Simulation summary

| formula | space group | system | method | Sn–neighbour distance averaged over the 3 closest atoms [Å] | Pb–neighbour distance averaged over the 3 closest atoms [Å] |
|---|---|---|---|---|---|
| SrAuSnPb | C2/m | 2 + 2 superlattice | DFT-r2SCAN | 2.807 | 2.891 |